[r2SCAN+rVV10] PbCd(BO3)2 [R-3]: net magnetic moment μ = 0.00 μB/atom
[r2SCAN+rVV10] orthorhombic SnPtTh2Ge2 [Imm2, No. 44]: net magnetic moment μ = 0.00 μB/atom
[r2SCAN] tetragonal BeCaO2 [I-42d, No. 122]: net magnetic moment μ = 0.00 μB/atom
[r2SCAN+rVV10] Li2CdGeSe4 [I-4]: net magnetic moment μ = 0.00 μB/atom
[r2SCAN] NbIrSn [P-62m]: net magnetic moment μ = 0.00 μB/atom
[r2SCAN] CoBe7Al4 [R-3m]: net magnetic moment μ = 0.00 μB/atom
[r2SCAN] monoclinic Mg3Na4Sb2O10 [C2/m, No. 12]: net magnetic moment μ = 0.00 μB/atom
[r2SCAN] orthorhombic Cr3GeC [Cmcm, No. 63]: net magnetic moment μ = 0.00 μB/atom
[r2SCAN+rVV10] tetragonal ZrPSe [P4/nmm, No. 129]: net magnetic moment μ = 0.00 μB/atom
[HSE06+D3] trigonal Bi2Br3Cl3 [P3, No. 143]: net magnetic moment μ = 0.00 μB/atom
[r2SCAN] cubic GaLi3N2 [Ia-3, No. 206]: net magnetic moment μ = 0.00 μB/atom
[PBEsol] YTa5Ru4 [P4/mmm]: net magnetic moment μ = 0.00 μB/atom
[HSE06+D3] rhombohedral K2CaC2O6 [R-3m, No. 166]: net magnetic moment μ = 0.00 μB/atom
[r2SCAN] monoclinic TiBaRa2O5 [C2/m, No. 12]: net magnetic moment μ = 0.00 μB/atom
[PBE] trigonal IrRu3YLa [P-3m1, No. 164]: net magnetic moment μ = 0.00 μB/atom
[r2SCAN+rVV10] orthorhombic InBeF5 [Pnma, No. 62]: net magnetic moment μ = 0.00 μB/atom
[r2SCAN+rVV10] monoclinic LuLi3I6 [C2, No. 5]: net magnetic moment μ = 0.00 μB/atom
[r2SCAN] tetragonal ZnCuS2 [I-42d, No. 122]: net magnetic moment μ = 0.00 μB/atom
[r2SCAN] Mg3Ni2Rh2Sn5 [R3m]: net magnetic moment μ = 0.00 μB/atom
[r2SCAN] tetragonal ZnLiPS4 [I-4, No. 82]: net magnetic moment μ = 0.00 μB/atom
[PBEsol] γ-MgH2: net magnetic moment μ = 0.00 μB/atom
[r2SCAN+rVV10] tetragonal PbPdHf [P4mm, No. 99]: net magnetic moment μ = 0.00 μB/atom
[PBE] trigonal IrSr2 [P-3m1, No. 164]: net magnetic moment μ = 0.00 μB/atom
[r2SCAN+rVV10] monoclinic CsSi3P3 [P2/m, No. 10]: net magnetic moment μ = 0.00 μB/atom